1. Cs13NaMgGe16 (space group P21/c): r2SCAN meta-GGA ΔH_f -0.31 eV/atom
2. GdTeBr (space group Pnma): r2SCAN+rVV10 ΔH_f -1.82 eV/atom
3. BaNiSnSe2S2 (space group P4/nbm): r2SCAN meta-GGA ΔH_f -1.00 eV/atom
4. GdGe39SbTe8Se31 (space group P1): r2SCAN meta-GGA ΔH_f -0.17 eV/atom
5. TbZr2Ru3 (space group P4/mmm): r2SCAN meta-GGA ΔH_f -0.62 eV/atom
6. ScMg3 (space group Pm-3m): r2SCAN meta-GGA ΔH_f -0.03 eV/atom
7. Cd2Zn2PSeSBr (space group P21): r2SCAN meta-GGA ΔH_f -0.68 eV/atom
8. ScCoGa (space group Pnma): GGA-PBEsol ΔH_f -0.56 eV/atom
9. MnFeSnSb2(PO4)6 (space group R3): r2SCAN+U ΔH_f -2.19 eV/atom
10. Re2N (space group P63/mmc), spin-restricted: r2SCAN meta-GGA ΔH_f -0.05 eV/atom; vs measured: Re2N (phase not stated): formation enthalpy 0.014 eV/atom (298 K)
11. Nb18Mo2O51 (space group C2/m): GGA-PBEsol ΔH_f -2.58 eV/atom
12. La4Sn3 (space group I-43d): r2SCAN meta-GGA ΔH_f -0.93 eV/atom
13. Ag2BiO4 (space group P2/m): r2SCAN meta-GGA ΔH_f -0.47 eV/atom
14. SrCaScTaO6 (space group Pc): r2SCAN meta-GGA ΔH_f -3.49 eV/atom
15. CsHgBr3 (space group Pm-3m): r2SCAN+rVV10 ΔH_f -1.17 eV/atom
16. C49 TiSi2: r2SCAN meta-GGA ΔH_f -0.54 eV/atom; vs measured: TiSi2 (orthorhombic, Fddd): formation enthalpy -42.9 kcal/mol